Simulation summary

formula & system & method & bilayer binding energy [J/m2] \\
\hline
SiP & 2D sheet, two monolayers in the same orientation, phosphorus above phosphorus & PET-OMat-S+D3(BJ) (machine-learned potential) & 0.218 \\